DFT results

gas-phase reaction Si(CH3)2(N(CH3)2)2 + Si(CH3)(OSiH3)3 → Si(CH3)3(N(CH3)2) + Si(OSiH3)3(N(CH3)2), second reactant: a molecular model of a methyl; surface modeled: a low-k organosilicate
functional: ωB97X-D3(BJ)
r(Si–C) for the bond formed in the first product: 1.88 angstrom
Mayer bond order of the first product's new silicon–carbon bond: 1.14
Hirshfeld charge of Si in the first product: 0.41 e
new Si–N bond length in the second product: 1.69 angstrom
Mayer's bond order for the new silicon-nitrogen bond in the second-listed product: 1.21
net charge on the second product's reaction-site silicon from Hirshfeld population analysis: 0.57 e

O* on clean Ta(110), surface coverage 0.81 /nm²
functional: rev-vdW-DF2
remark: the same calculation in r2SCAN+rVV10 missed its lab check
binding energy to the surface (negative if bound): -8.14 eV
adsorption energy using one-half the total energy of free O<sub>2</sub> as the zero: -5.06 eV

the gas-phase reaction Pb(OH)4 → Pb(OH)3 + OH
functional: a collision-limit estimate on r2SCAN-D4//PBE0-D3(BJ)
remark: not checked against measurements
upper-bound log10 k(p→∞) at 200 °C, with k in s⁻¹: -6.5
upper-bound log10 k(p→∞) at 300 °C, with k in s⁻¹: -2.2
upper-bound log10 k(p→∞) at 400 °C, with k in s⁻¹: 0.8

MgO, Cu<sub>Mg</sub> center
functional: r2SCAN with HSE06 band edges
remark: not converged with the cell's size; less sure for a partly filled d or f shell; a charge may not be stable; the carriers may be the host's own; the host's gap may be too narrow; this method missed its lab check
(+2/+1) defect level above the top of the valence band: 0.08 eV
(+2/+1) defect level below the bottom of the conduction band: 6.46 eV

the reaction Mo(NH2)Br2* → Mo(HBr)(NH)Br* on Mo/N-terminated β-Mo2N(001)
functional: r2SCAN+rVV10//rev-vdW-DF2
remark: the same calculation in rev-vdW-DF2 missed its lab check; only an estimate, as no saddle converged
forward activation barrier from the adsorbed reactant: 2.36 eV

bare (110) face of RuAl, surface Ru atom (bonded to 6 Al and 4 Ru, and to N of the adsorbate; 0.1 Å above the adsorbate-free surface's top heavy atom) beside intact adsorbed aniline, at a coverage of 1.00/nm²
functional: r2SCAN ΔSCF on r2SCAN+rVV10 geometries
remark: its lab check passed, but had no case like this; its calibration, in a metal, may not carry over
Ru 3d5/2 binding energy (referenced to the Fermi level, calibrated to one measured line): 278.79 eV

NiSi (space group Pnma), C atoms dispersed at random in the lattice interstices, 12.0 per 100 host sites, initial site from a DFT search
functional: r2SCAN on PBEsol geometries
remark: the interstitials may not be on their most stable site; a cell changed shape, which a film might not allow; not fully relaxed
estimated relative weight of Ni states in the Fermi-level PDOS: 79 %
estimated relative weight of Si states in the Fermi-level PDOS: 15 %
estimated relative weight of C states in the Fermi-level PDOS: 6 %

wurtzite AlN with 4.17% Mg and 4.17% Sn on the cation sublattice, stress-free, single Al<sub>44</sub>Mg<sub>2</sub>Sn<sub>2</sub>N<sub>48</sub> special quasirandom structure, collective polarization reversal through the hexagonal-BN-like intermediate
functional: r2SCAN+rVV10
remark: not checked against measurements
polarisation switching barrier: 227.2 meV per formula unit
energy of the switched state relative to the initial state, with the dopant sites unchanged: 2.2 meV per formula unit
spontaneous polarization P<sub>s</sub> (half the switched charge along c): 132.7 μC cm⁻²

a-Si<sub>2</sub>N<sub>2</sub>O with NH<sub>2</sub>, OH and NH surface densities of 1.7, 3.4 and 3.4 nm⁻², reaction N-H* + Hf(NEtMe)4 → N-Hf(NEtMe)3* + HNEtMe (Hf(NEtMe)4 = tetrakis(ethylmethylamido)hafnium), 1.18 nm² periodic slab model
functional: rev-vdW-DF2//r2SCAN+rVV10
remark: r2SCAN+rVV10 missed its lab check on barriers; crowded by its periodic images; its edge-sharing tetrahedra may be unusually reactive; one patch of a glass that a learned potential made; the slab has a lower form
surface reaction barrier starting from the adsorbed state: 0.40 eV
ΔE<sub>TS</sub> (vs. separated reactants): -0.74 eV

rutile SnO<sub>2</sub>, Pt<sub>i</sub> center
functional: DD-RSH-CAM
remark: a further charge may be stable; a lower state may be missing; this method missed its lab check
highest stable charge state: 4 e
lower limit of the stable charge states: 0.00 e

AuAl<sub>2</sub> (space group Fm-3m), oxygen trapped by the gold vacancy, O coordination: 3 Al, incl. E<sub>f</sub>(V_Au) vs. elemental Au, O source: H<sub>2</sub>O, H<sub>2</sub> released
functional: PBEsol on rescaled r2SCAN geometries
remark: not checked against measurements
solution energy without ZPE correction: 1.91 eV
ZPE-corrected solution energy (ZPE from r2SCAN): 1.69 eV

oxygen interstitial (O_i) in amorphous Ga-Zn oxide with Ga:Zn = 1:5, site relaxing to a peroxide at q = 0, first O: d(O–Zn) = 1.93, 1.95 Å, second O: d(O–Zn) = 1.95 Å, d(O–Ga) = 1.98 Å
functional: DFT (r2SCAN)
remark: a learned potential made the glass; not checked against measurements, and a related check on crystals missed; a single hole may be bound too weakly; one site in one model
(0/-1) defect level below the bottom of the conduction band: 0.76 eV
(-1/-2) defect level below the bottom of the conduction band: 0.86 eV
(0/-1) defect level above the top of the valence band: 0.56 eV
(-1/-2) defect level above the top of the valence band: 0.47 eV

gas-phase reaction cyclo[CH2CH2CH2CH2CHCH] → cyclo[CH2CH2CH2CHCHCH] + H
functional: a collision-limit estimate on r2SCAN-D4//PBE0-D3(BJ) with Lindemann falloff
remark: not checked against measurements
log10 of the upper limit to the rate constant in s⁻¹ at 300 °C in 100 Pa of N<sub>2</sub>: -12.3

CH<sub>3</sub>NCCH<sub>2</sub> adspecies on the Si termination of CoSi<sub>2</sub>(111)
functional: RPBE//rev-vdW-DF2
remark: the same calculation in rev-vdW-DF2 missed its lab check on binding energies
harmonic ΔG<sub>ads</sub> at 200 °C, 10 Pa: 0.09 eV
harmonic ΔG<sub>ads</sub> at 300 °C, 10 Pa: 0.38 eV
harmonic ΔG<sub>ads</sub> at 400 °C, 10 Pa: 0.67 eV

HF<sub>2</sub>⁻ attack in aqueous solution that breaks the Si–Si bond of SiH-Si at a (111)-type corner of a ten-atom silicon cage passivated with hydrogen, associative attack at 1 molar etchant, with 3 more water molecules included explicitly
functional: ωB97M-V/C-PCM//B3LYP-D4
remark: this method missed its lab check; the change with temperature is unreliable; a lower path may exist
per-bond log10 TST rate (rate in s⁻¹) for 1 M etchant at T = 80 °C: -6.0

reaction MoOF4(g) + 3 HCOOH(g) → Mo(s) + 3 CO2(g) + H2O(g) + 4 HF(g)
functional: rev-vdW-DF2
remark: this method missed its lab check, putting depositions too far uphill
reaction energy without zero-point or thermal corrections: 1.30 eV
ΔG at 200 °C with each gas at 1 bar: -1.26 eV
ΔG at 300 °C with each gas at 1 bar: -1.76 eV
ΔG at 400 °C with each gas at 1 bar: -2.26 eV

Ti<sub>2</sub>AlN (space group P6<sub>3</sub>/mmc), γ-line for a rigid shift of 1/3[11-20] on the (0001) plane, cut between adjacent atomic planes with a spacing of 2.24 Å
functional: RPBE on r2SCAN geometries
remark: not checked against measurements
γ<sub>us</sub> (normal relaxation only): 1560 mJ/m²

amorphous SiO2 with 4.1 OH per nm², reaction O-H* + Ru(cymene)(chd) → O-Ru(cymene)(chd·H)* (Ru(cymene)(chd) = (1,3-cyclohexadiene)(p-cymene)ruthenium), 1.45 nm² cell
functional: ωB97M-V//r2SCAN+rVV10
remark: not checked against measurements; one patch of a glass that a learned potential made; the slab has a lower form
ΔE<sub>r</sub> for forming the adsorbed products from the non-interacting reactants: -1.32 eV

isolated Cu adatom at an Sb-alloyed A-type step edge on Cu(111) (Sb in alternate edge sites)
functional: DFT (PBEsol)
remark: the adatom is metastable, as it's lower once it enters or rearranges the surface; the added element's arrangement is assumed
total-energy difference, adatom at the base of the step minus adatom on the terrace: -0.553 eV

amorphous organosilicate dielectric (SiCOH) containing one -CH3 group per silicon atom (simulated as Si<sub>22</sub>C<sub>22</sub>O<sub>33</sub>H<sub>66</sub>), reaction Si-CH3 + NH3 → Si-NH2 + CH4 of one molecule with one Si-CH3 bond, molecule alongside but not yet reacted, at one 1.84 Å bond between the attacked Si (bonded to 3 O, 1 C) and the leaving C (bonded to 3 H, 1 Si, at 110°, 111° and 113° to the bond), selected for its low transition state
functional: r2SCAN+rVV10
remark: the glass is a bond-switching model
internuclear distance r between the attacked silicon and the leaving carbon: 1.84 angstrom
Si···N separation of the attacked centre and the guest molecule's N: 4.11 angstrom
N(molecule)–H(transferred) distance: 1.02 angstrom
interatomic distance between the departing C and the migrating H: 3.03 angstrom

loss of one O atom from adsorbed WO<sub>2</sub>F<sub>2</sub> to the surface, forming WOF<sub>2</sub>* and O*, on Si-terminated WSi<sub>2</sub>(112) in the tetragonal phase
functional: harmonic transition-state theory on optB88-vdW//rev-vdW-DF2
remark: the same calculation in rev-vdW-DF2 missed its lab check on barriers; the surface itself rearranges
log10 of the site-normalized backward rate constant in s⁻¹ at unit coverages, 300 °C: 9.9

Co(CO)3(NO) adsorbed on Co/Si-terminated CoSi(100)
functional: optB88-vdW//rev-vdW-DF2
remark: the same calculation in rev-vdW-DF2 missed its lab check on binding energies; a pose with a barely broken bond is lower; some starts fell apart, so it may be short-lived
harmonic ΔG<sub>ads</sub> at 200 °C, 10 Pa: -0.46 eV
harmonic ΔG<sub>ads</sub> at 300 °C, 10 Pa: -0.16 eV
harmonic ΔG<sub>ads</sub> at 400 °C, 10 Pa: 0.14 eV

Ga-Zn-O in the amorphous phase (Ga:Zn at. ratio 1:2), O atom (bonded to 2 Ga and 2 Zn at 1.85 to 2.08 Å), defect-free, melt-quenched sample 1
functional: LAK on r2SCAN geometries
remark: such values missed their lab check; a learned potential made the glass
C_Q(¹⁷O): -3.78 MHz

gaseous MoO2Cl(NMe2), name: chloro(dimethylamido)dioxomolybdenum
functional: ωB97M-V//ωB97X-D3(BJ)
positive-ion energy change on relaxing from the neutral's geometry: -0.51 eV
energy change on structural relaxation of the anion after vertical electron attachment: -0.92 eV